Computed values

fluorinated wurtzite ZnO(10-10), with 11.9 F per nm², surface Zn atom (bonded to 3 O, and to Cl of the adsorbate; 2.6 Å below the adsorbate-free surface's top heavy atom) beside reacted MoO2Cl2 (split into ClMoO2 (on F, O and Zn) and Cl (on Zn)), coverage 0.75 per nm² | HSE06 ΔSCF on r²SCAN+rVV10 geometries (remark: its lab check passed, but had no case like this; the surface is metastable, as it has a lower form; its calibration, in a metal, may not carry over; other products may be lower) | core-level Zn 2p3/2 binding energy (from the vacuum level of the adsorbate-free surface, calibrated to one measured line) 1028.35 eV